According to r²SCAN+rVV10, HgPbS3Te2Zn3 (space group Cm) (remark: doubtful) has an electron band mass of 1.46 m_e. At the DFT-LDA level, O6PbTeTi (space group P312) shows an electron band mass of 0.68 m_e.